Simulation summary

* orthorhombic GaAlAu2S4 (No. 23): PET-OMat-S+D3(BJ) (machine-learned potential) enthalpy of formation -0.63 eV/atom